| Compound | Symmetry | Case | Functional | Work function [eV] |
|---|---|---|---|---|
| VRu<sub>4</sub>Ge<sub>3</sub>(100) | I4/mmm | 6.3 Å film | PBEsol | 4.80 |